{"compound": "Hf1 S4 Zr1", "space_group": "C2/m", "system": "two-dimensional structure, 2-layer-thick film", "method": "rev-vdW-DF2", "ionization energy [eV]": 6.63}
{"compound": "(110)-oriented cubic Rb3Bi surface", "space_group": "Fm-3m", "system": "15.8 Å thick layer", "method": "MS-PBEl", "ionization energy [eV]": 2.38}
{"compound": "SrGe2I6", "space_group": "C2/m", "system": "sheet, 1 layer", "method": "LDA", "ionization energy [eV]": 6.35}
{"compound": "(010)-oriented Ca2 Mg1 O6 W1 surface", "space_group": "P2_1/c", "system": "11.1 Å thick layer", "method": "HISS+SOC", "ionization energy [eV]": 7.09}
{"compound": "CuBiSF2", "space_group": "Cmcm", "system": "(110) surface, 3.7 Å film", "method": "r2SCAN+SOC", "ionization energy [eV]": 5.79}
{"compound": "Br3 Na1 Sn1", "space_group": "Cmc2_1", "system": "two-dimensional structure, 1-layer", "method": "r2SCAN+rVV10", "ionization energy [eV]": 6.48}
{"compound": "Mo2 S1 Se2 Te1", "system": "V(Se)[0] defect (site 1 of 2) in a sheet, 36 atoms per supercell", "method": "GGA-PBEsol", "remark": "doubtful", "ionization energy [eV]": 4.77}
{"compound": "(001)-oriented I4 In2 Sr1 surface", "space_group": "C2/m", "system": "16.4 Å thick layer", "method": "HSE", "ionization energy [eV]": 5.95}